Computed values

Crystal  Space group  Theory  Result  observed
NaHSe  Amm2, orthorhombic  rev-vdW-DF2  formation energy -0.57 eV per atom  NaHSe (II, R-3m): formation enthalpy -0.402 eV/atom
Ag3Te2  P-3m1, trigonal  PET-OMAD-S (machine-learned potential)  shear modulus (Hill average) 8.52 GPa; Young's modulus (Hill average) 24.42 GPa; elastic constant C11 70.56 GPa; elastic constant C12 60.90 GPa; elastic constant C13 54.12 GPa; elastic constant C33 76.04 GPa  -
SnIn2HgI4  C2/m, monoclinic  PBEsol  hole mass (harmonic mean over directions) 0.281 m_e; shear modulus (Hill average) 7.24 GPa; Young's modulus (Hill average) 19.39 GPa; highest zone-centre vibration of the computed cell 110.2 cm⁻¹; Poisson's ratio (Hill average) 0.340; longitudinal speed of sound in a polycrystal 2.189 km/s  -
ordered Rb0.5Na0.5Br  R-3m, rhombohedral  LDA  elastic constant C13 17.93 GPa; elastic constant C33 34.55 GPa; elastic constant C44 16.51 GPa; Poisson's ratio (Hill average) 0.299; longitudinal speed of sound in a polycrystal 3.078 km/s; transverse speed of sound in a polycrystal 1.648 km/s  -